DFT results

| compound | symmetry | system | functional | total spin moment m_s of the cell [μ_B] | largest atomic spin magnetic moment [μ_B] |
|---|---|---|---|---|---|
| HgO | P3221 | point defect Ni(Hg), 1 in 12 | rVV10 | 2 | 1.453 |
| Bi3InSe6 | Cm | Si substituting for Bi (site 1 of 3), 1 in 9 | r2SCAN-L | 0.998 | 0.233 |